DFT results

HSE12s+SOC run on Ca3Pd2As4(110) surface (C2/m, No. 12), slab thickness = 8.1 Å finished: workfunction = 3.8 eV
GAM run on NiAuSn4(010) surface (P2_1/c, No. 14), slab thickness = 12.7 Å finished: workfunction = 4.1 eV
DFT-PBEsol run on FePt2Ni(100) surface (I-4m2, No. 119), slab thickness = 7.4 Å finished: workfunction = 5.1 eV
DFT-PBEsol run on Hf2Zr2NbN5 (Imm2), (010) surface, 4.5 Å film finished: workfunction = 2.9 eV
DFT-r2SCAN run on PtCu4(001) surface (I4/m, No. 87), slab thickness = 7.4 Å (remark: doubtful: the k-mesh, or the interpolation on it, may be too coarse) finished: workfunction = 4.8 eV
TM run on Ti2VMo2, slab model of the (0001) surface, ≈14-Å-thick layer, indices in the ordered crystal's lattice basis finished: workfunction = 3.6 eV
DFT (LDA) run on BaCoSi2 (Pmmn), (100) surface, 7.7 Å film finished: workfunction = 2.7 eV
DFT-HSE06 run on Ir2Ni(110) surface (Immm, No. 71), slab thickness = 13.0 Å finished: workfunction = 5.4 eV
DFT-r2SCAN run on LaNbSi3(11-20) surface (P6_3/mmc, No. 194), slab thickness = 6.2 Å finished: workfunction = 4.5 eV
DFT-PBEsol run on ScTeSe(010) surface (Cmcm, No. 63), slab thickness = 14.5 Å finished: workfunction = 6.0 eV
DFT-r2SCAN run on Ta8Nb3(001) surface (C2/m, No. 12), slab thickness = 10.9 Å finished: workfunction = 3.7 eV
DFT-HSE06 run on Nb4MoGe3 (I4/mcm), (101) surface, 6.8 Å film finished: workfunction = 4.0 eV
DFT-PBEsol run on WFeIr2(100) surface (I4/mmm, No. 139), slab thickness = 5.7 Å finished: workfunction = 5.1 eV
DFT-PBEsol run on Sr2CaMg3(110) surface (P4/mmm, No. 123), slab thickness = 5.7 Å finished: workfunction = 2.8 eV
DFT-PBEsol run on ordered K1.5Na1.5Bi(11-20) surface (P3m1, No. 156), slab thickness = 8.4 Å (remark: doubtful) finished: workfunction = 2.8 eV
DFT-PBEsol run on KFe2Se3(110) surface (Cmcm, No. 63), slab thickness = 6.9 Å finished: workfunction = 3.7 eV
DFT-HSE06 run on CoPt3 (I4/mmm), (100) surface, 3.8 Å film finished: workfunction = 5.2 eV
optB86b-vdW run on MgTiAu4 (P4/mmm), (110) surface, 9.6 Å film finished: workfunction = 4.6 eV
DFT-PBEsol run on FeCo2Al3(110) surface (P4/mmm, No. 123), slab thickness = 4.0 Å finished: workfunction = 4.7 eV
DFT-PBEsol run on Ag3Sn, slab model of the (0001) surface, ca. 7 Å thick, outermost tin exchanged for bismuth (remark: doubtful) finished: workfunction = 4.4 eV
DFT-PBEsol run on Pd4As(001) surface (P-42_1c, No. 114), slab thickness = 5.7 Å finished: workfunction = 4.7 eV
DFT-r2SCAN run on Ti5Ge(010) surface (Cmmm, No. 65), slab thickness = 12.7 Å finished: workfunction = 4.6 eV
DFT-r2SCAN run on Ir4Co (I4/m), (110) surface, 4.2 Å film (remark: doubtful) finished: workfunction = 5.0 eV
DFT-PBEsol run on FeIr2Ni8(110) surface (C2/m, No. 12), slab thickness = 6.8 Å finished: workfunction = 4.9 eV
DFT-r2SCAN run on Sc5Pt4Ga (P4/mmm), (110) surface, 9.3 Å film finished: workfunction = 3.8 eV
DFT (LDA) run on InSnBi(110) surface (F-43m, No. 216), slab thickness = 5.2 Å finished: workfunction = 4.3 eV
HSEsol run on VPt3, slab model of the (001) surface, t_film ≈ 9 Å, surface ∥ parent {0001}_hex, Rh replacing the outermost Pt finished: workfunction = 5.2 eV
DFT-HSE06 run on Y3Pd3Ag2 (P63/mcm), (10-11) surface, 4.4 Å film finished: workfunction = 2.9 eV
r2SCAN+SOC run on NbCu2Zn3 (P4/mmm), (110) surface, 6.0 Å film finished: workfunction = 4.5 eV
SCAN+rVV10 run on AgIn3(11-20) surface (P-6m2, No. 187), slab thickness = 9.7 Å (remark: doubtful: the cells may differ in a second way, such as a distortion that only some of them made, so their differences needn't come from the stated change) finished: workfunction = 4.1 eV
HSE12s run on Sc3GeS2, (001) film, about 11 Å thick ({110} on the underlying cubic axes), with Y for the outermost Sc finished: workfunction = 2.1 eV
HSEsol run on NiIn3(100) surface (P4_2/mnm, No. 136), slab thickness = 16.9 Å finished: workfunction = 4.3 eV